First-principles data

compound, symmetry, case, observed, theory, remark, result
ordered Sn₀.₂₅Ge₀.₆₂₅Si₀.₁₂₅, #156, "substitutional In on the Sn site (InSn) (next to 1 Ge and 3 Si), 25% In substitution", -, rSCAN, -, calculated energy gap between occupied and unoccupied states 0.000 eV
BaSnF4, P4/nmm, -, -, PBE+D3(BJ), -, formation energy per atom -3.13 eV per atom
ordered Sn₀.₁₂₅Ge₀.₁₂₅Si₀.₇₅O₂, #71, -, -, SevenNet-l3i5 (machine-learned potential), -, polycrystalline shear modulus in the Voigt-Reuss-Hill approximation 158.5 GPa; E_Hill 393.4 GPa; ω_max(Γ) of the simulation cell 916.9 1/cm; mixing enthalpy with respect to Cmmm GeSi₃O₈ and Cmmm SnSi₃O₈ 6.885 meV atom⁻¹
alpha-SnS, Pnma, "sheet, 1 layer", "SnS (Pnma): electron affinity 3.65 eV (single crystal, 300 K, XPS and IPES)", HSE06@PBE, -, conduction band minimum below the vacuum level 2.90 eV
IrCuAl₄, #166, -, -, PBE, -, volume per atom 16.7 A^3/atom
WC-type TaC, P-6m2, "S substituting for C, 1 in 18", -, MACE-MPA-0 (machine-learned potential), -, substitutional energy -0.99 eV
hcp Co, -, -, "a = 2.51 Å (hexagonal), density 8800 kg/m³ (ε, hexagonal)", PBE, -, cell parameter a 2.491 Å; c-axis length 4.031 Å; ρ_calc 9.032 g cm⁻³; mean NN distance 2.476 Å; shortest interatomic distance 2.476 Å
ordered GeS₀.₅Se₀.₅, -, "neutral vacancy on the S sublattice (VS) in a sheet, 36 atoms per supercell", -, LDA, doubtful, IP 4.58 eV